crystal; symmetry; case; theory; remark; εzz (z normal to the (11-20) plane) [%]
rhombohedral Ga7P4Sb3; #160; -1.5% (11-20) biaxial strain; r2SCAN; -; 0.907
trigonal ErO8Rb3V2; #164; -1.2% (11-20) biaxial strain; PBEsol; not the ground state; 0.765
MgHCl; P63/mmc; +0.75% biaxial strain in the (11-20) plane; r2SCAN; -; -0.833
trigonal HfMgN2; #156; -1.5% (11-20) biaxial strain; HSE06; -; 0.885
trigonal Al4AsBi5Ga2; #156; -2% (11-20) biaxial strain; PBEsol; -; 1.542
Fe5Ge; P-3m1; -1% biaxial strain in the (11-20) plane; PBEsol; -; 0.723
trigonal ordered Hg0.25Cd0.75S0.875Se0.125; #156; +2% (11-20) biaxial strain; HSE06; -; -2.065
trigonal CV2; #164; +2% (11-20) biaxial strain; r2SCAN; -; -1.011